Q: What does PBE0 give for ordered Sn0.25Si0.75Se2 (space group C2)?
A: The calculated band gap is 3.4 eV.